Within r2SCAN, SnIr$_8$Si$_{13}$S$_{11}$ in P1 is found to have a density of 7.10 g/cm³, an energy above competing phases of 110 meV/atom and a cohesive energy of 5.27 eV/atom.

ScCrO4Cl in P-1 was studied in r2SCAN, where its computed least direct gap equals 1.91 eV.

a (10$\bar{1}$0)-oriented Ta$_3$VN$_4$ surface in P$\bar{6}$m2 was studied in r2SCAN, where its surface energy equals 3.0 J/m².

Cs4Fe5Ge7O24 in P-1 was studied in r2SCAN+U, where its computed least direct gap equals 0.93 eV.

CoBi$_3$ in P2$_1$/c was studied in r2SCAN+rVV10, where its net magnetic moment equals 0.0 μB per atom.

Within r2SCAN, LaSi$_2$ in P4$_2$/mmc is found to have a formation energy of -0.7 eV per atom. In the lab, LaSi2 (I41/amd) shows a formation enthalpy of -0.633 eV/atom (298 K).

Within HSE06, Mg3MnO5 in C2/m is found to have a volume of 10 Å³ per atom.

Within r2SCAN, Nb18N19 in Pmm2 is found to have a density of 7.93 g/cm³, an energy above competing phases of 24 meV/atom, a cohesive energy of 6.89 eV/atom and a states at Fermi level of 0.15 per eV per atom.

Within r2SCAN+rVV10, KSrAuTe in P4/mmm is found to have a density of 5.17 g/cm³, an energy above competing phases of 193 meV/atom and a cohesive energy of 3.35 eV/atom.

a (100)-oriented PN$_2$H surface in P2$_1$2$_1$2$_1$ was studied in r2SCAN, where its semilocal ionisation energy equals 4.88 eV and its semilocal electron affinity equals -0.53 eV.

Ta$_4$HgTe$_2$ in I4/mmm was studied in r2SCAN, where its density equals 11.11 g/cm³, its cohesive energy equals 5.45 eV/atom and its states at Fermi level equals 0.69 per eV per atom.

W$_2$B in Fddd was studied in r2SCAN, where its formation energy equals -0.3 eV per atom. Experimentally, W2B (tetragonal C16 CuAl2-type, I4/mcm) has a formation enthalpy of -65.3 kJ/mol (298 K).

Within r2SCAN+rVV10, a (11$\bar{2}$0)-oriented K$_2$TaNbTe$_4$ surface in P$\bar{6}$m2 is found to have a surface energy of 0.5 J/m².

Hf$_8$Ge$_3$Si$_5$O$_{32}$ in P$\bar{4}$ was studied in r2SCAN, where its density equals 7.99 g/cm³, its energy above competing phases equals 49 meV/atom and its cohesive energy equals 6.85 eV/atom.

In$_2$Te$_5$ in I4/m was studied in HSE06, where its computed band gap equals 1.5 eV.

CoFeN$_2$ in P$\bar{4}$m2 was studied in r2SCAN, where its bulk modulus equals 145 GPa.

Within r2SCAN+D4, bismuthinite (Bi2S3) in Pnma is found to have a density of 6.75 g/cm³ and an energy above competing phases of -83 meV/atom. When it is measured, the density is 6.82 g/cm³.

Within RPBE, a (0001)-oriented Mg$_2$IrGa surface in P6$_3$/mmc (slab: large) is found to have an adsorption energy of H by RPBE of -0.48 eV, an adsorption energy of CH3 by RPBE of 0.95 eV and an adsorption energy of H less that of CH3 by RPBE of -1.43 eV.

Within r2SCAN+rVV10, NaSbO$_3$·H$_2$O in C2/m is found to have a net magnetic moment of 0.0 μB per atom.

Within r2SCAN, RbSc2Hf5N8 in P-3m1 is found to have a density of 9.65 g/cm³, an energy above competing phases of 110 meV/atom, a cohesive energy of 6.70 eV/atom and a states at Fermi level of 0.16 per eV per atom.

Within r2SCAN+D4, GeI$_2$ in P$\bar{3}$m1 is found to have a shear modulus of 9 GPa and a Young's modulus of 23 GPa.

a (100)-oriented W$_3$Mo$_2$O$_{15}$ surface in Pnma was studied in HSE06, as a correction to r2SCAN+rVV10, where its ionisation energy by HSE06 equals 8.77 eV and its electron affinity by HSE06 equals 6.02 eV.

a (111)-oriented Ba$_2$ZnTeO$_6$ surface in Fm$\bar{3}$m (against: water) was studied in HSE06, as a correction to r2SCAN+rVV10 (remark: about 1.4 eV more on a face of like energy), where its ionisation energy by HSE06 equals 5.77 eV and its electron affinity by HSE06 equals 3.06 eV.

Within r2SCAN+D4, LuGeSe$_3$ in P2$_1$/c is found to have a shear modulus of 33 GPa and a Young's modulus of 81 GPa.

CoSc$_2$HfO$_6$ in Ibca was studied in r2SCAN+U, where its volume equals 12 Å³ per atom.

LuBiAsCl$_3$ in P$\bar{3}$ was studied in HSE06, where its computed least direct gap equals 1.85 eV and its computed band gap with spin-orbit coupling equals 1.16 eV.

Cd$_3$Al$_2$F$_{12}$ in Ia$\bar{3}$d was studied in r2SCAN+rVV10, where its net magnetic moment equals 0.0 μB per atom.

Within r2SCAN, Cs2Gd5Au2As5 in I4/mmm (remark: the magnetic order is undecided) is found to have a net magnetic moment of 0.0 μB per atom.

Pt$_3$Te$_2$ in R$\bar{3}$m was studied in r2SCAN+rVV10, where its shear modulus equals 16 GPa and its Young's modulus equals 45 GPa.

Within RPA, on RPBE's structures, a (11$\bar{2}$0)-oriented ScMg$_2$Rh$_3$ surface in P$\bar{3}$m1 is found to have an adsorption energy of CO in the RPA of -1.83 eV.

Within r2SCAN, K$_2$Ba$_5$Nb$_8$O$_{26}$ in Immm is found to have a density of 5.21 g/cm³, an energy above competing phases of 24 meV/atom and a cohesive energy of 6.39 eV/atom.

Within r2SCAN, Cu3In5Sb2S6 in I-43m is found to have a density of 5.12 g/cm³, an energy above competing phases of 79 meV/atom and a cohesive energy of 3.36 eV/atom.